1. a Si dangling bond (backed by one Ge, one O and one Si) near the interface of HfO2/SiO2 on Si0.75Ge0.25(001) strained to Si, 0.6 Å into the Si0.75Ge0.25 from interface 1, the upper (001) face of Si0.75Ge0.25 against SiO2, total charge 0, reaction: Si-H + H′2 → Si-H′ + HH′: r2SCAN+rVV10 (remark: one path at one site in one model; the same calculation in HSE06 missed its lab check) E(initial) w.r.t. isolated passivated site (q = 0) + gas-phase H2 0.47 eV, energy of the reaction end point, taking the isolated charge-neutral passivated site plus H2(g) as zero 0.12 eV
2. amorphous In-Ga-Zn oxide (In:Ga:Zn = 2:1:2), O atom (bonded to 1 In, 1 Ga and 1 Zn; 1.82 Å from the defect) at interstitial H (charge +1; as a hydroxyl; nearest metals In at 2.5 Å, Zn at 2.7 Å, In at 2.8 Å, Ga at 2.9 Å and In at 3.1 Å): r²SCAN (remark: such values missed their lab check; a learned potential made the glass) electric quadrupole coupling constant C_Q of the O-17 nucleus 3.64 MHz, EFG asymmetry parameter η 0.72
3. polar orthorhombic (Pca21) Hf0.75Zr0.25O2 with Ga on 6.25% of the cation sites and compensating vacancies on 1.56% of the O sites, stress-free, one quasi-random Hf23Zr7Ga2O63 cell, single domain, axis 1 the long one and 3 along the polarization as counted from fluorite: PBEsol (remark: not checked against measurements) piezoelectric modulus d33 -1.5 pm/V, piezoelectric modulus d31 -3.7 pm/V, piezoelectric modulus d32 -2.3 pm/V, piezoelectric modulus d15 -4.5 pm/V, piezoelectric modulus d24 11.1 pm/V, effective thin-film piezoelectric constant d33,f, clamped in plane, along c -3.30 pm/V
4. decomposition step of surface-bound cyclic C(CHC)CHCHCHCHCH to cyclic C(CHC)CHCCHCHCH plus adsorbed H on Ru(10-11): optB88-vdW//rev-vdW-DF2 (remark: the same calculation in rev-vdW-DF2 missed its lab check) intrinsic activation energy of the surface step, from the adsorbed reactant 0.96 eV